H2Cd2O3, neutral H vacancy in a sheet, 28-atom cell by r²SCAN => thickness excluding van der Waals radii 6.862 Å, mean radial displacement of the defect's first coordination shell (positive outward) 0.144 Å, maximum host-atom displacement Δr_max 0.144 Å
Li2NiIn(110) slab (F-43m), film 6.5 angstroms in thickness by r²SCAN => electronic DOS in a window of about ±0.2 eV centered on the Fermi energy 0.540 states/eV per atom